Calculated properties

crystal	case	theory	remark	atoms-in-molecules (AIM) charge on neon [e]	max. atomic displ. (host atoms) [Å]	glass deformation energy E_def [eV]
organosilicate glass (SiCOH) with CH2 as a quarter of its bridges (modelled as Si32C16O48H32)	one Ne atom, at one cell's lowest site, centred 2.56 Å from the nearest atom of the undisturbed glass, closest contact Ne to H 2.60 Å, at rest	r2SCAN+rVV10	the glass is a bond-switching model	-0.02	0.06	0.00
non-crystalline Al2O3	one Ne atom, migration bottleneck of one amorphous cell, 5 Al and 5 O in the ring, nearest atom of the unperturbed glass 1.81 Å from the centre, shortest contact Ne···Al = 2.17 Å, at the saddle point	r2SCAN+rVV10	a learned potential made the glass; bonds of the glass change	-0.08	0.74	1.34
compacted SiO2 glass	one Ne atom, most favorable site in one cell, center to nearest glass atom 2.77 Å before insertion, shortest contact after insertion 2.79 Å for Ne–O, no thermal motion	r2SCAN+rVV10	the glass is a bond-switching model	-0.02	0.04	0.00
amorphous carbon hydrogenated to 36 at.% H (model composition C96H54)	one Ne atom, at the saddle point of the hop through one cell's limiting aperture, centered 1.89 Å from the closest atom of the undeformed glass, nearest contact Ne–H 1.99 Å	r2SCAN+rVV10	the glass is a bond-switching model	-0.04	0.19	0.08